Cs3Sc8Zr4O8N8 in P3, (0001) surface
functional: r2SCAN+rVV10
surface energy: 0.2 J/m2

(10-11) Al12O17 surface in P63mc
functional: r2SCAN
remark: perhaps lowered by a distortion
surface energy: 1.6 J/m2

(11-24) NiAs-type MgSe surface
functional: r2SCAN+rVV10
surface energy: 0.7 J/m2

(2 0 -1) TlLu7Ge4O20 surface in P1
functional: r2SCAN
surface energy: 0.8 J/m2

(0 0 1) La2Ru surface in I4/mmm
functional: r2SCAN+rVV10
surface energy: 0.7 J/m2

(1 1 0) Re3Si4Te3 surface in Im-3m
functional: r2SCAN+rVV10
remark: may be polar
surface energy: 1.1 J/m2

(10-13) YAuGe surface in P63mc
functional: r2SCAN
surface energy: 1.2 J/m2

(1 1 -5) Bi2TiO5 surface in P21
functional: r2SCAN
surface energy: 0.7 J/m2

(1 1 0) CuSiP2 surface in I-42d
functional: r2SCAN
surface energy: 0.9 J/m2

(3 3 1) Heusler HoPd2Pb surface
functional: r2SCAN
surface energy: 1.1 J/m2

Sc2CSe in P63/mmc, (10-11) surface
functional: r2SCAN
surface energy: 1.3 J/m2

(3-2-12) KBa4Sr3Bi3Te3 surface in R3
functional: r2SCAN+rVV10
remark: may be polar
surface energy: 0.6 J/m2

GaSiCN in P3m1, (11-20) surface
functional: r2SCAN
surface energy: 2.3 J/m2

(0 1 0) Be2GeSiN4 surface in Pmn21
functional: r2SCAN
surface energy: 1.3 J/m2

(21-31) Fe2P surface in P-62m
functional: r2SCAN
surface energy: 1.6 J/m2

(0001) LiTi2SiO2 surface in P63/mmc
functional: r2SCAN
surface energy: 1.1 J/m2

(2 1 1) B2AsP surface in I-42d
functional: r2SCAN+rVV10
remark: may be polar
surface energy: 2.1 J/m2

HfPt5Sn in P4/mmm, (112) surface
functional: LDA
surface energy: 1.9 J/m2

(12-32) B2SO6 surface in R32
functional: r2SCAN+rVV10
surface energy: 0.2 J/m2

(3 1 1) Ni2B surface in Cmce, no spin
functional: r2SCAN
surface energy: 2.2 J/m2

BaSrSiO4 in P212121, (001) surface
functional: r2SCAN
surface energy: 0.8 J/m2

(1 0 0) Ag8Ru8O27 surface in P1
functional: r2SCAN
surface energy: 0.7 J/m2

Ac3AsSe3 in R3c, (12-32) surface
functional: r2SCAN
surface energy: 0.8 J/m2

(1 0 0) Hf2Ta4Rh7Sb7 surface in P1
functional: r2SCAN
surface energy: 1.7 J/m2

(1 0 0) MnFeGa2 surface in P4/mmm
functional: r2SCAN
surface energy: 1.5 J/m2

(1 0 0) PtCu7 surface in Fm-3m
functional: r2SCAN
surface energy: 1.8 J/m2

(01-11) Ta2Zn2N surface in P-3m1
functional: r2SCAN
surface energy: 1.5 J/m2

(2 1 1) ZrRuB surface in Pmma
functional: PBEsol
surface energy: 2.8 J/m2

(1 0 -1) LiCd2AlSiP4 surface in C2
functional: r2SCAN
remark: may be polar
surface energy: 0.8 J/m2

Li3Ca2PN4 in P21/m, (10-1) surface
functional: r2SCAN
remark: may be polar
surface energy: 1.5 J/m2

(1 1 2) Pt2MnAl surface in I4/mmm
functional: r2SCAN
surface energy: 1.4 J/m2

(1 1 2) MnAlSi surface in P4/nmm
functional: r2SCAN
surface energy: 1.7 J/m2